{"compound": "gaseous MoOCl(OiPr)", "system": "name: chloro(isopropoxo)oxomolybdenum", "method": "r2SCAN-D4//ωB97X-D3(BJ)", "remark": "not checked against measurements", "vertical ionization energy [eV]": 8.09, "adiabatic ionization energy [eV]": 7.71, "vertical electron affinity [eV]": 1.17, "adiabatic electron affinity [eV]": 1.34, "anion vertical detachment energy [eV]": 1.46}
{"compound": "an O vacancy with added NH near the interface of amorphous SiO2 on amorphous InGaZnO4", "system": "1.3 Å into the amorphous InGaZnO4 from interface 1", "method": "HSE06", "remark": "one site in one model; the glass itself may hold the carrier; the passivant doesn't stay bonded at the defect; includes a wider rearrangement of the stack; an unsure charge correction; this method missed its lab check", "transition level above valence band of amorphous InGaZnO4 (+4/+3) [eV]": 0.48}
{"compound": "β-Si3N4(0001) substrate with reactive-site densities of 6.0 NH2/nm² and 6.0 NH/nm²", "system": "reaction N-MoCl4* + NH3 → N-MoCl3(NH2)* + HCl (co-reactant's ligand exchange; following N-H* + MoCl5 → N-MoCl4* + HCl; the grafted Mo is bonded to one N of the surface; one surface proton has also moved), 1.50 nm² supercell", "method": "RPBE//r2SCAN+rVV10", "remark": "r2SCAN+rVV10 missed its lab check on barriers", "activation barrier (from the adsorbed state) [eV]": 1.09, "transition-state energy (relative to the separated reactants) [eV]": 0.74}
{"compound": "protolytic elimination of HI from CuI + CH3OH to form Cu(CH3O) in the gas phase", "method": "ωB97M-V//ωB97X-D3(BJ)", "remark": "this method missed its lab check on transition metals' reaction enthalpies", "reaction enthalpy at 298 K [kJ/mol]": 172.2, "Gibbs energy of reaction at 100 °C and 1 bar [kJ/mol]": 172.3, "Gibbs energy of reaction at 200 °C and 1 bar [kJ/mol]": 172.3, "Gibbs energy of reaction at 300 °C and 1 bar [kJ/mol]": 172.3, "Gibbs energy of reaction at 400 °C and 1 bar [kJ/mol]": 172.1}
{"compound": "hcp Ru(0001) / 7.2 O atoms per nm² / CsCl-type RuAl(110) junction", "system": "listed bottom to top, 15:8 surface-cell match, strain ≤ 2%, close-packed rows parallel", "method": "PBEsol + Landauer transport", "remark": "the same calculation in r2SCAN missed its lab check on sharp joins of pure metals; an idealized interface; its magnetic state is unsure; a lower structure may exist", "specific resistance of one spin channel alone (spin up) [fΩ m²]": 3.22, "specific resistance of one spin channel alone (spin down) [fΩ m²]": 3.22}
{"compound": "adsorbate-free (100) surface of Si0.5Ge0.5 with p(2×2)-ordered tilted dimers", "system": "F atom (bonded to C; one of 6 alike) of intact adsorbed hexafluoroacetylacetone (enol), surface concentration Γ = 0.82 nm⁻²", "method": "r2SCAN ΔSCF on r2SCAN+rVV10 geometries", "remark": "not checked against measurements; one random arrangement of the alloy", "core-level F 1s binding-energy shift (relative to F bonded to C in gaseous Hhfac, 1.34 Å from its heavy neighbour) [eV]": -1.49, "initial-state part of the F 1s shift (relative to F bonded to C in gaseous Hhfac, 1.34 Å from its heavy neighbour) [eV]": -0.30, "final-state (screening) part of the F 1s shift (relative to F bonded to C in gaseous Hhfac, 1.34 Å from its heavy neighbour) [eV]": -1.19}
{"compound": "beta-Ga2O3", "space_group": "C2/m, no. 12", "system": "H-Si pair (H_i–Si_Ga), charge 0, at a 4-fold site of Ga, C1 symmetry, local vibrational mode: the 5th highest of 5, mainly a stretch of O-Si", "method": "r2SCAN", "remark": "its lab check passed, but had no case like this; may lie within the host's longitudinal optical band", "harmonic wavenumber [cm-1]": 820}
{"compound": "gas-phase dissociation AlH(NMe2)⁺ → Al(NMe2) + H⁺", "method": "ωB97M-V//ωB97X-D3(BJ)", "remark": "not checked against measurements", "dissociation energy at 0 K [eV]": 8.55}
{"compound": "a single Ru adatom on Mo(110) with Co in a quarter of its top layer", "method": "transition-state theory on r2SCAN+rVV10 with PBEsol's prefactor", "remark": "not checked against measurements; the added element's arrangement is assumed", "rate per path of hopping in the easiest direction (25 °C) [s⁻¹]": 5.7, "rate per path of hopping in the easiest direction (100 °C) [s⁻¹]": 1200, "rate per path of hopping in the easiest direction (250 °C) [s⁻¹]": 560000, "rate per path of hopping in the easiest direction (400 °C) [s⁻¹]": 1.7e+07}
{"compound": "a-InGaZnO4 (cooling rate 270 K/ps)", "system": "O atom (bonded to 2 In and 1 Zn; 3.64 Å from the defect) at interstitial H (charge -1; as a hydroxyl; nearest metals Ga at 2.4 Å, In at 2.6 Å, In at 2.6 Å, Zn at 3.0 Å and Ga at 3.2 Å)", "method": "HSE06 on r2SCAN geometries", "remark": "such values missed their lab check; a learned potential made the glass; it may ionize in a larger cell; metals trap two of the electrons, and in HSE06 such forms are almost never as stable as charge +1; includes a lasting rearrangement of the glass", "quadrupole coupling C_Q of ¹⁷O [MHz]": 5.01}
{"compound": "5-layer stack of MoS2 in AbA BcB CbC BcB AbA stacking", "system": "stacking sequence read from the bottom up, capital letters denote anions", "method": "optB86b-vdW", "remark": "not checked against measurements", "spacing between the facing atomic planes of layers 1 and 2 (from the bottom) [Å]": 3.038, "spacing between the facing atomic planes of layers 2 and 3 (from the bottom) [Å]": 3.058, "spacing between the facing atomic planes of layers 3 and 4 (from the bottom) [Å]": 3.058, "spacing between the facing atomic planes of layers 4 and 5 (from the bottom) [Å]": 3.038}
{"compound": "amorphous In-Ga-Zn oxide (In:Ga:Zn = 5:1:6)", "system": "In atom (bonded to 6 O at 2.13 to 2.24 Å), defect-free, quenched sample 2", "method": "LAK on r2SCAN geometries", "remark": "such values missed their lab check, which had only other elements; a learned potential made the glass", "quadrupole coupling C_Q of ¹¹⁵In [MHz]": 80}
{"compound": "gaseous furan⁺", "system": "doublet, cation of: furan", "method": "ωB97X-D3(BJ)", "C-H bond length [Å]": 1.080, "shortest C-C bond length [Å]": 1.377, "longest C-C bond length [Å]": 1.411, "C-O bond length [Å]": 1.343}
{"compound": "amorphous SiO2 with 4.1 OH per 100 Å² of surface", "system": "reaction [C4H9O3P]H* + HfCp2Me2 → [C4H9O3P]Hf(C5H5)2Me* + CH4 (HfCp2Me2 = bis(cyclopentadienyl)dimethylhafnium) at a full inhibitor layer of butylphosphonic acid (bound by BuPO3H2 + OH* → PC4H10O3* + H2O; 3.4 per nm²), less one molecule per cell,, surface cell area 1.45 nm²", "method": "HSE06-D3(BJ)//r2SCAN+rVV10", "remark": "not checked against measurements; one patch of a glass that a learned potential made; the slab has a lower form", "transition-state energy (relative to the separated reactants) [eV]": -0.17, "activation barrier (from the adsorbed state) [eV]": 0.74, "reaction energy (from the separated reactants to the adsorbed products) [eV]": -2.90, "reaction energy (from the separated reactants to the separated products) [eV]": -2.61}
{"compound": "isolated slab with 16 metal-atom layers built from bulk P21/c HfO2 in the (011) orientation", "system": "before adsorption", "method": "PBEsol on r2SCAN+rVV10 geometries", "remark": "not checked against measurements", "surface energy (mean of both faces) [J/m²]": 1.6, "energy relative to the bulk monoclinic (P21/c) phase [meV per cation]": 237.6, "magnitude of the difference between its faces' vacuum levels [eV]": 0.01}
{"compound": "RhAl", "space_group": "Pm-3m", "system": "free-standing 0.82 nm diameter [100] nanowire, 12 atoms per repeat, as Al6Rh6", "method": "PBEsol on rescaled r2SCAN geometries", "remark": "this method missed its lab check on elements' work functions", "work function [eV]": 4.29}
{"compound": "alpha-Al2O3", "space_group": "R-3c", "system": "P on O's site, charge +5, P relaxed off the site, like an interstitial beside a vacancy, no free-carrier scattering, 1e20 defects/cm³, averaged over directions", "method": "HSE06 (partly with r2SCAN force constants) + T-matrix and Boltzmann transport", "remark": "the same calculation in r2SCAN missed its lab check on dopants that give free carriers; the defect's scattering is probably a little low", "lattice thermal conductivity at 300 K (with only the defect's force-constant change) [W/(m K)]": 23.4}
{"compound": "diamond cubic Si", "space_group": "Fd-3m", "system": "In on Si's site next to interstitial Na, in its lowest form at each charge", "method": "HSE06", "lowest principal value of the elastic dipole (positive if it expands the crystal) (charge 0) [eV]": 14.3, "middle principal value of the elastic dipole (positive if it expands the crystal) (charge 0) [eV]": 14.3, "highest principal value of the elastic dipole (positive if it expands the crystal) (charge 0) [eV]": 16.7}
{"compound": "reaction Si2H6* + Cl* → SiH3SiH2* + HCl* on Mo/Si-terminated tetragonal MoSi2(110)", "method": "harmonic transition-state theory on optB88-vdW//rev-vdW-DF2", "remark": "the same calculation in rev-vdW-DF2 missed its lab check on barriers; an adsorbate has partly split", "log10 of the forward rate constant in s⁻¹ (200 °C, per site at unit coverages)": 0.9, "log10 of the forward rate constant in s⁻¹ (300 °C, per site at unit coverages)": 3.0, "log10 of the forward rate constant in s⁻¹ (400 °C, per site at unit coverages)": 4.5, "log10 of the backward rate constant in s⁻¹ (300 °C, per site at unit coverages)": 11.1}
{"compound": "Sc-substituted wurtzite GaN (8.33% cation-site substitution)", "system": "(0001) film biaxially strained by +2%, one Ga44Sc4N48 SQS, P reversal in 48 f.u., lowest path found, path unconstrained", "method": "HSE06 on r2SCAN+rVV10 geometries", "remark": "not checked against measurements", "switching barrier [meV per formula unit]": 95.1}
{"compound": "a (001) superlattice of rutile TiO2 and SnO2", "system": "2 and 1 cation planes in turn, stress-free, space group P21/c", "method": "r2SCAN+rVV10", "remark": "not checked against measurements; the rutile cell can't hold a distortion that may lower it", "share of O in the valence band edge": 1, "share of Ti in the conduction band edge": 0.81, "share of Sn in the conduction band edge": 0.12, "share of O in the conduction band edge": 0.07}
{"compound": "Ru2NbAl", "space_group": "Fm-3m, no. 225", "method": "PBEsol + Boltzmann transport with electron-phonon scattering", "remark": "the same calculation in r2SCAN missed its lab check; it has a gap, or nearly one, in some functional, so may be no metal", "phonon-limited resistivity at 295 K [μΩ cm]": 27.2, "electron mean free path at 295 K, as ρλ over the phonon-limited resistivity [nm]": 31.8}
{"compound": "amorphous ternary oxide containing gallium and zinc in a mole ratio of 1 to 2", "system": "O atom (bonded to 2 Ga and 1 Zn; 3.27 Å from the defect) at an O vacancy (charge 0; the missing O was bonded to 1 Ga and 2 Zn; nearest metals Zn at 1.4 Å, Ga at 1.5 Å, Zn at 2.2 Å, Ga at 3.2 Å and Ga at 3.5 Å)", "method": "LAK on r2SCAN geometries", "remark": "such values missed their lab check; a learned potential made the glass; the sign means little, as η is near 1", "quadrupole coupling C_Q of ¹⁷O [MHz]": 4.56}
{"compound": "HCl* + O* → OH* + Cl* on Rh(111)", "method": "r2SCAN+rVV10//rev-vdW-DF2", "remark": "not checked against measurements; the slab's lower magnetic state isn't used", "reaction energy (each species adsorbed separately) [eV]": -1.45}
{"compound": "sylvanite AgAuTe4", "system": "r2SCAN-relaxed structure, b < a < c", "method": "r2SCAN + Boltzmann transport with a constant mean free path", "remark": "not checked against measurements; without dispersion, so weakly bound layers or chains may lie too far apart; its Fermi surface is small, so slight doping could change this greatly; it has a gap, or nearly one, in some functional, so may be no metal", "transverse orbital magnetoresistance Δρ/ρ (averaged over three axes, with field times mean free path at 100 T nm) [%]": 6.4, "transverse orbital magnetoresistance Δρ/ρ (averaged over three axes, with field times mean free path at 1000 T nm) [%]": 350, "longitudinal orbital magnetoresistance Δρ/ρ (averaged over three axes, with field times mean free path at 100 T nm) [%]": 1.6, "longitudinal orbital magnetoresistance Δρ/ρ (averaged over three axes, with field times mean free path at 1000 T nm) [%]": 15}
{"compound": "dissociation of adsorbed CH3NCH2 into adsorbed CH3NCH and H on W(110)", "method": "optB88-vdW//rev-vdW-DF2", "remark": "not checked against measurements", "reaction energy (each species adsorbed separately) [eV]": -0.64}
{"compound": "beta-ZrF4 (100)", "system": "reaction Zr* + 4 F* + 4 HCOOH(g) → Zr vacancy + Zr(HCOO)4(g) + 4 HF(g) at a top Zr atom (originally bonded to 6 F), 1.54 nm² supercell", "method": "r2SCAN+rVV10", "remark": "this method missed its lab check on which materials etch", "overall reaction energy per atom removed [eV]": 4.18}
{"compound": "gas-phase dissociative ionization e⁻ + ZnEt(OEt) → ZnEt + OEt⁺ (rearranged) + 2 e⁻", "method": "r2SCAN-D4//ωB97X-D3(BJ)", "remark": "not checked against measurements", "thermochemical threshold energy at 0 K [eV]": 9.91}
{"compound": "amorphous In-Ga-Zn oxide (In:Ga:Zn = 1:1:4)", "system": "O atom (bonded to 1 In, 1 Ga and 1 Zn at 1.87 to 2.10 Å), defect-free, quenched sample 1", "method": "HSE06 on r2SCAN geometries", "remark": "such values missed their lab check; a learned potential made the glass", "quadrupole coupling C_Q of ¹⁷O [MHz]": 5.60}
{"compound": "the aqueous equilibrium C9H7NO ⇌ C9H6NO⁻ + H⁺", "system": "ligand, in any protonation state: 8-hydroxyquinolinate", "method": "ωB97M-V/SMD//B3LYP-D4 with 12 explicit outer waters", "remark": "the method's mean absolute error on like measurements is 1.1 log units", "pKa at 25 °C": 7.5, "standard Gibbs energy of reaction at 25 °C [kJ/mol]": 43.0}
{"compound": "8-formula-unit SrTiO3 perovskite supercell with 4 Ba substituted for Sr", "system": "one quasi-random cell, (001) film at -3% biaxial strain, space group P42mc", "method": "r2SCAN+rVV10", "remark": "not checked against measurements; for one orientation of the dopants", "strain energy relative to the stress-free cell [meV per formula unit]": 81.7, "mean in-plane stress (positive if tensile) [GPa]": -7.8}
{"compound": "In-Ga-Zn oxide (amorphous, 4:2:3 metal atomic ratio)", "system": "O vacancy (charge +1; the missing O was bonded to 1 In, 1 Ga and 1 Zn; nearest metals In at 1.5 Å, Zn at 2.1 Å, Zn at 2.8 Å, Ga at 3.2 Å and Ga at 3.4 Å)", "method": "HSE06 on r2SCAN geometries", "remark": "not checked against measurements; a learned potential made the glass; this form is never the stable one in HSE06", "standard deviation of the whole ESR pattern from In, Ga and H hyperfine splittings [mT]": 618.8, "standard deviation of the whole ESR pattern from In, Ga and H hyperfine splittings (without the nucleus that adds most) [mT]": 16.0, "participation ratio of the spin (as a share of a cell of about 170 atoms)": 0.030}